Calculated properties

When In1 Sc3 Zn2 [P4/mmm, #123] is calculated with HSEsol, the calculated bandgap energy is 0.0 eV. We ran DFT (LDA) on a slab model of the (0001) surface of Mo2 Ti2 V1 (ca. 14 Å thick, in the ordered crystal's own setting, outermost Ti sites occupied by Hf) and found that its calculated bandgap energy is 0.0 eV.